| crystal | case | functional | remark | initial-state O 1s core-level shift (CLS) from the mean O binding energy in the defect-free film [eV] | initial-state O 1s core-level binding energy shift relative to the same atom in the defect-free structure [eV] |
|---|---|---|---|---|---|
| amorphous indium-zinc oxide (5:1 In:Zn) | O atom (bonded to 4 In; 3.97 Å from the defect) at interstitial H (charge +1; as a hydroxyl; nearest metals In at 2.6 Å, In at 2.6 Å, In at 2.6 Å, In at 2.8 Å and In at 3.4 Å) | r2SCAN | not checked against measurements; a learned potential made the glass; without the cell's charged background, about 0.2 eV higher per unit of positive charge; with the core hole its sign may differ | 0.12 | 0.00 |
| amorphous indium-gallium oxide (1:1 In:Ga) | O atom (bonded to 2 In and 2 Ga; 3.30 Å from the defect) at interstitial H (charge +1; as a hydroxyl; nearest metals Ga at 2.3 Å, Ga at 2.5 Å, In at 2.7 Å, In at 2.8 Å and Ga at 3.3 Å) | r2SCAN | not checked against measurements; a learned potential made the glass; includes a lasting rearrangement of the glass; without the cell's charged background, about 0.2 eV higher per unit of positive charge; with the core hole its sign may differ | 0.69 | 0.10 |
| amorphous In-Zn oxide (In:Zn = 1:3) | O atom (bonded to 1 In and 2 Zn; to 1 In and 3 Zn without the defect; 2.97 Å from the defect) at interstitial H (charge -1; as H on metal; nearest metals Zn at 1.6 Å, Zn at 1.7 Å, Zn at 2.0 Å, Zn at 2.6 Å and Zn at 3.4 Å) | r2SCAN | not checked against measurements; a learned potential made the glass; usually not the lowest form at this charge; without the cell's charged background, about 0.2 eV higher per unit of positive charge; with the core hole its sign may differ | -0.28 | -0.01 |
| amorphous In-Ga-Zn oxide (In:Ga:Zn = 2:3:1) | O atom (bonded to 2 In and 1 Ga; 3.02 Å from the defect) at an O vacancy holding two H (charge +2; as one H on metal and a hydroxyl; the missing O was bonded to 1 In, 2 Ga and 1 Zn; nearest metals Ga at 1.8 Å, Ga at 2.3 Å, In at 2.4 Å, Zn at 2.8 Å and Ga at 3.4 Å) | r2SCAN | not checked against measurements; a learned potential made the glass; without the cell's charged background, about 0.2 eV higher per unit of positive charge; with the core hole its sign may differ | -0.46 | 0.04 |